Calculated properties

## TiN/o-Hf₀.₅Zr₀.₅O₂/TiN stack in short circuit ((001)-oriented Pca2_1 film, Ti-terminated (111) electrodes), 8 cation planes thick, ordered alloy, rock-salt TiN strained to fit the film, single domain, polarization counted from cubic fluorite, with Sn in place of all the outermost cations at its top interface, polarized toward the top interface, planes counted from the interface that the polarization points away from
r²SCAN+rVV10 results
remark: not checked against measurements; an interface reacted
average Bader charge of the cations in cation plane 1: 2.23 e
average Bader charge of the cations in cation plane 2: 2.66 e
average Bader charge of the cations in cation plane 3: 2.67 e
average Bader charge of the cations in cation plane 4: 2.67 e
average Bader charge of the cations in cation plane 5: 2.67 e
average Bader charge of the cations in cation plane 6: 2.67 e

## wurtzite Al₀.₆₇Sc₀.₃₃N(0001) film sandwiched between two Mo(110) electrodes under short-circuit boundary conditions, 8 cation planes thick, ordered alloy with zigzag chains of the rarer cation, bcc Mo strained to fit the film, single domain, with Mg in place of all the outermost cations at its top interface, polarized away from the top interface, planes counted from the interface that the polarization points away from
r²SCAN+rVV10 results
remark: not checked against measurements
average Bader charge of the cations in cation plane 1: 1.67 e
average Bader charge of the cations in cation plane 2: 2.23 e
average Bader charge of the cations in cation plane 3: 2.24 e
average Bader charge of the cations in cation plane 4: 2.24 e
average Bader charge of the cations in cation plane 5: 2.24 e
average Bader charge of the cations in cation plane 6: 2.24 e